| compound | case | theory | remark | ¹⁷O quadrupole coupling C_Q (eQV_zz/h) [MHz] | asymmetry parameter of the nuclear quadrupole interaction |
|---|---|---|---|---|---|
| low-density a-InGaZnO₄ (ρ = 5.53 g/cm³) | O atom (bonded to 1 In and 2 Ga at 1.85 to 2.19 Å), pristine, quenched model 5 | r²SCAN | such values missed their lab check; a learned potential made the glass | 5.28 | 0.13 |